Simulation summary

Task: estimate the ωB97M-V/SMD//B3LYP-D4 with no outer waters result for aqueous [Co(H2O)6]³⁺ (octahedral, singlet).
Answer: HOMO eigenvalue -13.419 eV, E(LUMO) (may correspond to a diffuse state) -1.628 eV, implicit-solvent free energy of solvation -2060.3 kJ/mol and dipole moment μ about the centre of mass 0.04 D

Task: estimate the ωB97M-V/SMD//B3LYP-D4 with no outer waters result for aqueous [VOF3(H2O)2] (distorted octahedral, singlet).
Answer: HOMO eigenvalue -12.061 eV, E(LUMO) (may correspond to a diffuse state) -1.413 eV, implicit-solvent free energy of solvation -100.3 kJ/mol and electric dipole moment 10.45 D

Q: What does ωB97M-V/SMD//B3LYP-D4 with no outer waters give for aqueous [Ge(C6H4O2)2(H2O)2] (octahedral, singlet, ligand bound by 4 phenolic O; ligand, in any protonation state: catecholate)?
A: The HOMO eigenvalue is -8.054 eV, the E(LUMO) (may correspond to a diffuse state) is 0.581 eV, the implicit-solvent free energy of solvation is -163.7 kJ/mol and the electric dipole moment is 13.48 D.

Task: estimate the ωB97M-V/SMD//B3LYP-D4 with no outer waters result for aqueous [Cu(C5H5N)(H2O)4]²⁺ (square pyramidal, doublet, ligand bound by 1 ring N; ligand, in any protonation state: pyridine).
Answer: HOMO eigenvalue -10.191 eV, E(LUMO) (may correspond to a diffuse state) -1.171 eV, implicit-solvent free energy of solvation -834.1 kJ/mol and dipole moment μ about the centre of mass 7.37 D

Q: What does ωB97M-V/SMD//B3LYP-D4 with no outer waters give for aqueous [Bi(SO4)(H2O)6]⁺ (capped trigonal prismatic, singlet, ligand bound by 1 sulfuryl O; ligand, in any protonation state: sulfate)?
A: The HOMO eigenvalue is -10.192 eV, the E(LUMO) (may correspond to a diffuse state) is 0.485 eV, the implicit-solvent free energy of solvation is -610.5 kJ/mol and the dipole moment μ about the centre of mass is 28.55 D.

Q: What does ωB97M-V/SMD//B3LYP-D4 with no outer waters give for the aqueous species CrCl3(OH)(H2O)2⁻ (octahedral, quartet)?
A: The HOMO eigenvalue is -9.312 eV, the E(LUMO) (may correspond to a diffuse state) is 0.136 eV, the implicit-solvent free energy of solvation is -313.8 kJ/mol and the dipole moment μ about the centre of mass is 12.21 D.

Task: estimate the ωB97M-V/SMD//B3LYP-D4 with no outer waters result for [SbOCl2(OH)3]2- in aqueous media (octahedral, singlet).
Answer: HOMO eigenvalue -9.490 eV, E(LUMO) (may correspond to a diffuse state) 0.042 eV, implicit-solvent free energy of solvation -845.1 kJ/mol and dipole moment μ about the centre of mass 9.05 D

Task: estimate the ωB97M-V/SMD//B3LYP-D4 with no outer waters result for [Bi(C6H5N3)(OH)(H2O)6]²⁺(aq) (distorted dodecahedral, singlet, ligand bound by 1 ring N, protonated at ring N; ligand, in any protonation state: benzotriazole).
Answer: HOMO eigenvalue -9.241 eV, E(LUMO) (may correspond to a diffuse state) 0.277 eV, implicit-solvent free energy of solvation -818.5 kJ/mol and dipole moment μ about the centre of mass 4.28 D

Q: What does ωB97M-V/SMD//B3LYP-D4 with no outer waters give for TiOCl(H2O)4⁺ (aq) (distorted octahedral, singlet)?
A: The HOMO eigenvalue is -10.607 eV, the E(LUMO) (may correspond to a diffuse state) is -0.027 eV, the implicit-solvent free energy of solvation is -418.5 kJ/mol and the dipole moment μ about the centre of mass is 16.85 D.

Task: estimate the ωB97M-V/SMD//B3LYP-D4 with no outer waters result for the aqueous species Ru(C6H5N3)(H2O)5³⁺ (octahedral, doublet, ligand bound by 1 ring N, protonated at ring N; ligand, in any protonation state: benzotriazole).
Answer: HOMO eigenvalue -9.519 eV, E(LUMO) (may correspond to a diffuse state) -2.104 eV, implicit-solvent free energy of solvation -1725.8 kJ/mol and dipole moment μ about the centre of mass 9.69 D

Task: estimate the ωB97M-V/SMD//B3LYP-D4 with no outer waters result for aqueous [Zn(C2HO4)(H2O)4]⁺ (octahedral, singlet, ligand bound by 2 carboxyl O, protonated at carboxyl O; ligand, in any protonation state: oxalate).
Answer: HOMO eigenvalue -10.507 eV, E(LUMO) (may correspond to a diffuse state) 0.354 eV, implicit-solvent free energy of solvation -400.9 kJ/mol and dipole moment μ about the centre of mass 17.80 D

Task: estimate the ωB97M-V/SMD//B3LYP-D4 with no outer waters result for [MoO3(C2H4O2)]2- in aqueous media (distorted trigonal bipyramidal, singlet, ligand bound by 2 alcohol O; ligand, in any protonation state: ethylene glycol).
Answer: HOMO eigenvalue -8.988 eV, E(LUMO) (may correspond to a diffuse state) 1.121 eV, implicit-solvent free energy of solvation -902.5 kJ/mol and dipole moment μ about the centre of mass 7.56 D